According to DFT-PBE, Sr₂RuSnO₆ (I4/m) (+2.4% uniaxial strain along [100]) (remark: not the ground state) has an atomic volume of 13.3 Å³ per atom.